{"compound": "triclinic bismuth niobate", "space_group": "P-1", "method": "r2SCAN+rVV10", "remark": "doubtful: it includes the strain energy of another functional's geometry", "E_form [eV/atom]": -2.34}
{"compound": "monoclinic Zn7Ag5La", "space_group": "C2", "system": "neutral Zn vacancy (next to 5 Ag, 2 La and 5 Zn), 26-atom cell, from the pure elements", "method": "PBEsol", "energy of formation [eV]": 0.86}
{"compound": "monoclinic Ni6PdCo3", "space_group": "P21/m", "method": "HISS", "theoretical E_gap [eV]": 0.00}
{"compound": "Co2CuSi2", "space_group": "P4/mbm", "method": "v2-sregTM", "density of states within about 0.4 eV of the Fermi energy [states/eV per atom]": 0.337}
{"compound": "Y2V2O7", "space_group": "Fd-3m", "system": "Bi substituting for Y, 1 in 8", "method": "HSE06", "remark": "doubtful: it includes the strain energy of another functional's geometry", "substitution energy E_sub [eV]": 7.22}
{"compound": "tetragonal Sn2NiAuBa", "space_group": "P4/nmm", "system": "(100) face, 7.0 Å film", "method": "LDA", "electron work function [eV]": 3.71}
{"compound": "orthorhombic IrTi2WO8", "space_group": "Cmm2", "system": "neutral O vacancy (site 4 of 4), 24-atom cell", "method": "HSE06", "density of states within about 0.4 eV of the Fermi energy [states/eV per atom]": 0.031}
{"compound": "cubic AuCo4Ti", "space_group": "F-43m", "system": "Nb at the Ti position, 1 in 4", "method": "r2SCAN", "remark": "doubtful", "unit-cell parameter a [Å]": 6.737, "average nearest-neighbor distance at the 16-coordinate dopant site [Å]": 2.831, "change in cell volume per atom [%]": 0.403}
{"compound": "monoclinic Ga4In4Se5Te3", "space_group": "Pm", "system": "neutral antisite Ga on the In sublattice (site 1 of 4), 32-atom cell", "method": "M08-SO", "theoretical widest band gap in the vicinity of the Fermi level [eV]": 2.491, "theoretical E_gap (HOMO-LUMO) [eV]": 2.491}
{"compound": "YCuIn5", "space_group": "P4/mmm", "system": "neutral Y vacancy, 28-atom cell", "method": "PBEsol", "density of states within about 0.4 eV of the Fermi energy [states/eV per atom]": 0.461}
{"compound": "orthorhombic Co3Ir3WTa", "space_group": "Amm2", "system": "Pd at the Ir position (site 1 of 2), 1 in 12", "method": "r2SCAN", "remark": "doubtful: the cells may be in different spin or electronic states, so their differences needn't come from the stated change", "unit-cell parameter a [Å]": 4.317, "b [Å]": 5.401, "cell length c [Å]": 9.222, "average nearest-neighbor distance at the 12-coordinate dopant site [Å]": 2.682, "change in cell volume per atom [%]": 1.485}
{"compound": "monoclinic GaIn4As3Sb2", "space_group": "Cm", "system": "(010) face, 4.4 Å film", "method": "SOGGA", "theoretical direct gap E_g,dir [eV]": 1.500}
{"compound": "Ti5Ru6As", "system": "(001) film, about 13 Å thick (on the ordered crystal's own axes)", "method": "SG4", "electron work function [eV]": 4.54}
{"compound": "wurtzite-stannite Cu2MgSiSe4", "system": "Pt at the Si position, 1 in 4", "method": "r2SCAN", "substitution energy E_sub [eV]": 2.16}
{"compound": "rhombohedral Sn2Pd3Mg2", "space_group": "R3m", "system": "(11-20) face, 6.7 Å film", "method": "PBEsol", "density of states within about 0.2 eV of the Fermi energy [states/eV per atom]": 0.471}
{"compound": "orthorhombic PdTi martensite", "system": "Zr at the Ti position, 1 in 16", "method": "r2SCAN", "substitution energy E_sub [eV]": -0.05}
{"compound": "orthorhombic Pt2NbTaSi2", "space_group": "Pmn21", "method": "HSE06", "remark": "doubtful: it includes the strain energy of another functional's geometry", "E_form [eV/atom]": -0.91}
{"compound": "tetragonal SnNi5Se2", "space_group": "I4/mmm", "method": "LDA", "average volume per atom [Å³/atom]": 14.4}
{"compound": "BaSi2", "space_group": "C2/m", "method": "r2SCAN", "density of states within about 0.2 eV of the Fermi energy [states/eV per atom]": 0.336}
{"compound": "BaSr4La", "space_group": "Amm2", "method": "r2SCAN", "average volume per atom [Å³/atom]": 53.4}
{"compound": "YInAl2N4", "space_group": "I-4", "system": "neutral In vacancy, 40-atom cell", "method": "r2SCAN", "net μ_spin per cell [μB]": 3, "largest local magnetic moment (spin contribution) [μB]": 0.494}
{"compound": "hexagonal NaBC", "space_group": "P63/mmc", "system": "Si at the B position, 1 in 18", "method": "PBEsol", "substitution energy E_sub [eV]": 1.73}
{"compound": "ZnNi4O5", "system": "(001)-oriented slab, about 7 Å thick ({110} on the underlying cubic axes), with Fe for the outermost Ni", "method": "r2SCAN", "density of states within about 0.2 eV of the Fermi energy [states/eV per atom]": 0.165, "spin polarization near the Fermi level [%]": -87.61, "largest local magnetic moment (spin contribution) [μB]": 3.547}
{"compound": "Cu2ScMg", "system": "(10-10)-oriented slab, about 11 Å thick (on the ordered crystal's own axes), with Ag for the outermost Cu", "method": "HSE06", "theoretical E_gap [eV]": 0.00}
{"compound": "CaZnAl", "space_group": "Imm2", "system": "(100) surface, 9.0 Å film", "method": "r2SCAN", "mean NN distance [Å]": 2.795, "film thickness measured between the outermost atomic centers [Å]": 7.143, "shortest interatomic distance d_min [Å]": 2.624}
{"compound": "triclinic Ni7Pt4Fe", "space_group": "P-1", "method": "EAM (force field)", "shear modulus (VRH average) [GPa]": 58.00, "Young's modulus E in the Hill approximation [GPa]": 158.6, "VRH Poisson's ratio": 0.367, "longitudinal sound speed in the polycrystalline material [km/s]": 4.353, "polycrystalline shear wave velocity [km/s]": 1.996, "Debye temperature (elastic) [K]": 293.7}
{"compound": "cubic CuNiYMg", "space_group": "F-43m", "system": "(110) face, 11.4 Å film", "method": "HSE06", "theoretical E_gap [eV]": 0.00}
{"compound": "monoclinic Tl3SeF", "space_group": "P21/m", "method": "HSE06", "theoretical E_gap [eV]": 0.79}
{"compound": "Ta4Co7IrAl4", "space_group": "Amm2", "system": "middle pair", "method": "r2SCAN", "density of states within about 0.4 eV of the Fermi energy [states/eV per atom]": 0.207, "spin polarization near the Fermi level [%]": 98.54, "net μ_spin per cell [μB]": 16, "largest local magnetic moment (spin contribution) [μB]": 1.342, "defect–defect interaction energy (negative if attractive) [eV]": -0.038}
{"compound": "MgWRh6", "space_group": "P4/mmm", "system": "neutral Rh vacancy (site 1 of 2), 32-atom cell", "method": "r2SCAN+SOC", "density of states within about 0.4 eV of the Fermi energy [states/eV per atom]": 0.837}
{"compound": "L10 NiFe", "method": "PBEsol+DMFT", "largest persistent d-electron local moment in the paramagnet [μB]": 2.083, "highest instantaneous on-site magnetic moment of the d electrons [μB]": 2.504}
{"compound": "Sr2CoTcO6", "space_group": "I4/m", "system": "(100) surface, 5.5 Å film", "method": "r2SCAN", "remark": "not the ground state", "IP [eV]": 4.14}